Relaxed structures from a DFT study of the reaction Ru(cymene)(chd)* → Ru(cyclo[CH2CHCHCHCHCH])(cymene)* + H* on Ru(10-15) precovered with 5.9 O per nm²

They can include metastable forms and reference structures, such as a clean host or a free molecule. Learned potentials proposed many of the starting structures, and made any amorphous part.

A slab (O10Ru100), relaxed in rev-vdW-DF2 with the first 50 atoms held:
110
Lattice="14.2115 0 0 -6.4626 11.9131 0 0 0 25" pbc="T T F"
Ru 7.378 0.919 6
Ru 6.086 3.301 6
Ru 4.793 5.684 6
Ru 3.501 8.067 6
Ru 2.208 10.449 6
Ru 0.273 0.148 6.134
Ru -1.02 2.53 6.134
Ru -2.312 4.913 6.134
Ru -3.605 7.296 6.134
Ru -4.897 9.678 6.134
Ru 4.793 1.058 6.803
Ru 3.501 3.441 6.803
Ru 2.208 5.824 6.803
Ru 0.916 8.206 6.803
Ru -0.377 10.589 6.803
Ru 11.899 0.287 6.937
Ru 10.607 2.67 6.937
Ru 9.314 5.053 6.937
Ru 8.022 7.435 6.937
Ru 6.729 9.818 6.937
Ru 2.208 1.198 7.607
Ru 0.916 3.581 7.607
Ru -0.377 5.963 7.607
Ru -1.669 8.346 7.607
Ru -2.962 10.729 7.607
Ru 9.314 0.427 7.741
Ru 8.022 2.81 7.741
Ru 6.729 5.192 7.741
Ru 5.437 7.575 7.741
Ru 4.144 9.957 7.741
Ru -0.377 1.338 8.411
Ru -1.669 3.72 8.411
Ru -2.962 6.103 8.411
Ru -4.254 8.485 8.411
Ru -5.547 10.868 8.411
Ru 6.729 0.567 8.544
Ru 5.437 2.949 8.544
Ru 4.144 5.332 8.544
Ru 2.852 7.714 8.544
Ru 1.559 10.097 8.544
Ru 11.25 1.477 9.214
Ru 9.957 3.86 9.214
Ru 8.665 6.242 9.214
Ru 7.372 8.625 9.214
Ru 6.08 11.008 9.214
Ru 4.144 0.706 9.348
Ru 2.852 3.089 9.348
Ru 1.559 5.471 9.348
Ru 0.267 7.854 9.348
Ru -1.026 10.237 9.348
Ru 8.655 1.603 10
Ru 7.374 4 10.022
Ru 6.084 6.379 10.03
Ru 4.783 8.768 10.028
Ru 3.488 11.158 10.028
Ru 1.568 0.836 10.108
Ru 0.276 3.24 10.125
Ru -1.01 5.618 10.147
Ru -2.306 7.996 10.119
Ru -3.606 10.388 10.111
Ru 0.888 11.28 10.748
Ru 6.097 1.747 10.789
Ru 4.784 4.128 10.792
Ru 3.49 6.523 10.791
Ru 2.198 8.92 10.793
Ru 11.864 3.361 10.924
Ru 10.557 5.726 10.935
Ru 9.278 8.118 10.934
Ru 7.975 10.489 10.941
Ru 13.166 0.992 10.961
Ru 3.468 1.898 11.605
Ru 2.186 4.275 11.625
Ru 0.883 6.627 11.615
Ru 10.642 1.165 11.691
Ru -0.408 9.033 11.663
Ru -1.689 11.412 11.653
Ru 9.345 3.484 11.822
Ru 8.004 5.902 11.841
Ru 6.717 8.269 11.81
Ru 5.43 10.682 11.789
Ru 0.964 2.001 12.285
Ru -3.011 9.23 12.306
Ru -4.323 11.528 12.336
Ru -0.317 4.394 12.371
Ru -1.657 6.851 12.36
Ru 7.947 1.262 12.565
Ru 6.777 3.698 12.584
Ru 5.494 6.069 12.593
Ru 4.211 8.428 12.586
Ru 2.8 10.74 12.572
Ru 9.979 7.02 13.132
Ru 8.75 9.331 13.104
Ru 11.299 4.577 13.165
Ru 0.361 10.984 13.187
Ru 7.449 11.78 13.177
Ru 5.431 1.347 13.287
Ru 12.571 2.063 13.28
Ru 1.515 8.573 13.298
Ru 4.098 3.791 13.359
Ru 2.834 6.131 13.361
O 8.431 2.903 13.54
O 4.443 10.257 13.525
O 7.104 5.387 13.594
O 5.813 7.791 13.588
O -1.27 3.837 14.022
O -2.614 6.389 14.048
O 12.95 0.707 14.567
O 4.524 2.248 14.569
O 3.111 4.765 14.649
O 1.819 7.342 14.591
